{"compound": "La3Co4Sn13", "space_group": "Pm-3n", "method": "r2SCAN", "Vzz at the La nucleus [×10²¹ V/m²]": 7.96, "La-site field-gradient asymmetry parameter": 0.00, "La quadrupolar coupling constant CQ (absolute value) [MHz]": 39.6, "highest nuclear quadrupole resonance frequency of lanthanum [MHz]": 8.49, "Vzz at the Co nucleus [×10²¹ V/m²]": 2.42, "Co-site field-gradient asymmetry parameter": 0.00}
{"compound": "Cs2NpPu2Se6", "space_group": "C2/m", "method": "r2SCAN+rVV10", "calculated smallest valence-to-conduction band separation at the same k-point [eV]": 0.59}
{"compound": "cubic Na3Co(CO3)2Cl", "space_group": "Fd-3, #203", "method": "r2SCAN+U", "electron effective mass for density of states calculations [m0]": 3.6, "effective density of states in the conduction band at 300 K [cm⁻³]": 1.7e+20, "ΔE to next CB (same spin) [eV]": 0.03, "ΔE from CBM to opposite-spin CBM [eV]": 0.94, "effective mass of a hole (m*h) [m0]": 18, "density-of-states mass md* for holes [m0]": 11}
{"compound": "monoclinic K2Sc2UTe6", "space_group": "C2/m, #12", "method": "r2SCAN+rVV10", "Sc quadrupolar coupling constant CQ (absolute value) [MHz]": 1.84, "highest nuclear quadrupole resonance frequency of scandium [MHz]": 0.394}
{"compound": "triclinic Ni2MnV3(PO4)6", "space_group": "P1, #1", "method": "r2SCAN+U", "E_f [eV atom⁻¹]": -2.3}
{"compound": "SrPbSe2", "space_group": "P4/mmm", "method": "HSE06", "calculated smallest valence-to-conduction band separation at the same k-point [eV]": 1.27, "calculated band gap with SOC [eV]": 0.49, "calculated direct band gap with SOC [eV]": 0.49}
{"compound": "Ra2HgO2I2", "space_group": "C2/m", "method": "r2SCAN+rVV10 shifted to the HSE06 gap", "RI (long-wavelength limit)": 2.03, "optical permittivity ε_opt": 4.13, "index of refraction at 589 nm": 2.09, "long-wavelength Δn": 0.082, "birefringence (λ = 589 nm)": 0.089, "Abbe's number": 25}
{"compound": "tetragonal BaSr2CaRh", "space_group": "P4/mmm, #123", "method": "r2SCAN", "orbital-resolved DOS at EF for Ba 5d (eV⁻¹ per Ba atom)": 0.66, "orbital-resolved DOS at EF for Sr 4d (eV⁻¹ per Sr atom)": 0.45, "orbital-resolved DOS at EF for Ca 3d (eV⁻¹ per Ca atom)": 0.25, "orbital-resolved DOS at EF for Rh 4d (eV⁻¹ per Rh atom)": 0.12}
{"compound": "monoclinic Cs2RbPaSe4", "space_group": "P2/m, #10", "method": "r2SCAN+rVV10", "Pa–Se nearest-neighbor distance [Å]": 2.68, "Rb–Se nearest-neighbor distance [Å]": 3.32, "Cs–Se nearest-neighbor distance [Å]": 3.46}
{"compound": "trigonal Y3BiS2", "space_group": "P-3m1, #164", "method": "HSE06", "calculated band gap Eg [eV]": 0.0}
{"compound": "hexagonal La5Ge3P", "space_group": "P63/mcm, #193", "method": "r2SCAN", "La–P nearest-neighbor distance [Å]": 2.89, "La–Ge nearest-neighbor distance [Å]": 3.21}
{"compound": "monoclinic CuI2Cl", "space_group": "P21/m, #11", "method": "r2SCAN+rVV10", "energy above the ground-state hull [meV per atom]": 68, "E_coh [eV atom⁻¹]": 2.38, "ρ [g/cm^3]": 4.99, "spin-orbit-corrected formation energy per atom [eV atom⁻¹]": -0.295}
{"compound": "rhombohedral NiRh3B3", "space_group": "R-3, #148", "method": "r2SCAN", "orbital-resolved DOS at EF for Ni 3d (eV⁻¹ per Ni atom)": 0.26, "orbital-resolved DOS at EF for Rh 4d (eV⁻¹ per Rh atom)": 0.44, "orbital-resolved DOS at EF for B 2p (eV⁻¹ per B atom)": 0.13}
{"compound": "monoclinic LaHoPdTe3", "space_group": "P21/m, #11", "method": "HSE06", "remark": "4f levels left out", "calculated band gap Eg [eV]": 0.1}
{"compound": "orthorhombic Sc2Rh3Pt3", "space_group": "Pmmm, #47", "method": "r2SCAN", "energy width ΔE of the hyperbolic window [eV]": 0.00, "average interband contribution to Im(ε) in the 800–2500 nm range": 39}
{"compound": "Na2Ca(CO3)2", "space_group": "R-3", "method": "r2SCAN + SOC", "spin splitting ΔEVB [meV]": 0.00, "spin-splitting parameter α of the valence band [eV Å]": 0.00, "conduction-band spin splitting [meV]": 0.00, "spin-splitting strength α in the conduction band [eV Å]": 0.00}
{"compound": "tetragonal Sc5Ru4Cd", "space_group": "P4/mmm, #123", "method": "r2SCAN", "V/N [Å3/atom]": 17}
{"compound": "monoclinic Pb3S2Cl2", "space_group": "C2/m, #12", "method": "r2SCAN+rVV10", "electron effective mass m* [m0]": 0.55}
{"compound": "C10H32CuN2O14P4", "space_group": "P-1", "method": "r2SCAN+rVV10", "V/N [Å3/atom]": 8}
{"compound": "monoclinic La2TiVO6", "space_group": "P21/c, #14", "method": "r2SCAN+U", "VB1–VB2 splitting in the spin channel of the VBM [eV]": 0.03}
{"compound": "monoclinic AcZnSbO5", "space_group": "C2/c, #15", "system": "recoil-free γ-ray resonance absorption by antimony-121", "method": "r2SCAN", "antimony isomer shift referenced to InSb [mm/s]": 8.27, "Sb quadrupole interaction eQV_zz [mm/s]": -1.47, "Vzz at the Sb nucleus [×10²¹ V/m²]": 3.36, "Sb-site field-gradient asymmetry parameter": 0.62}
{"compound": "tetragonal Fr3MoH8", "space_group": "I-42m, #121", "method": "HSE06", "max abs(m) in Mo atomic spheres [μ_B]": 0.40}
{"compound": "hexagonal Hf2RuGa3", "space_group": "P63/mmc, #194", "method": "r2SCAN", "Ru quadrupolar coupling constant CQ (absolute value) [MHz]": 52.1, "highest nuclear quadrupole resonance frequency of ruthenium [MHz]": 15.6, "Vzz at the Ga nucleus [×10²¹ V/m²]": -7.42, "Ga-site field-gradient asymmetry parameter": 0.21, "Ga quadrupolar coupling constant CQ (absolute value) [MHz]": 30.7, "highest nuclear quadrupole resonance frequency of gallium [MHz]": 15.4}
{"compound": "monoclinic Al2PuCmO6", "space_group": "Cm, #8", "method": "HSE06", "calculated band gap Eg [eV]": 3.1}
{"compound": "tetragonal Mg8Al", "space_group": "I4/mmm, #139", "method": "r2SCAN", "⟨V_Bader⟩(Mg) [Å^3]": 17.4, "⟨V_Bader⟩(Al) [Å^3]": 57.2}
{"compound": "hexagonal Zn2In2S5", "space_group": "P63mc, #186", "method": "r2SCAN+rVV10", "slope of Eg versus pressure [meV/GPa]": 95.5, "calculated band gap volume deformation potential [eV]": -6.00, "calculated aV (lowest direct gap) [eV]": -6.00, "K [GPa]": 62.8}
{"compound": "tetragonal SrAg2V4O12", "space_group": "P4/nbm, #125", "method": "r2SCAN", "⟨V_Bader⟩(Ag) [Å^3]": 18.6, "⟨V_Bader⟩(Sr) [Å^3]": 16.3, "⟨V_Bader⟩(V) [Å^3]": 7.6, "⟨V_Bader⟩(O) [Å^3]": 15.7}
{"compound": "orthorhombic Hf2Co2Ni", "space_group": "Immm, #71", "method": "r2SCAN", "NN Co–Co separation [Å]": 2.21, "Co–Ni nearest-neighbor distance [Å]": 2.44, "Hf–Co nearest-neighbor distance [Å]": 2.55}
{"compound": "tetragonal FePdPt2", "space_group": "P4/mmm, #123", "method": "r2SCAN", "Fe–Pt nearest-neighbor distance [Å]": 2.65, "NN Pd–Pd separation [Å]": 2.74}
{"compound": "orthorhombic La4CrOSe6", "space_group": "Pmn21, #31", "method": "HSE06", "calculated band gap Eg [eV]": 1.7}
{"compound": "tetragonal BaIn2Te4", "space_group": "I422, #97", "method": "HSE06", "calculated smallest valence-to-conduction band separation at the same k-point [eV]": 1.92, "calculated band gap with SOC [eV]": 1.29, "calculated direct band gap with SOC [eV]": 1.87}
{"compound": "tetragonal Y4Mg3Cd", "space_group": "P4/mmm, #123", "method": "r2SCAN", "V/N [Å3/atom]": 27}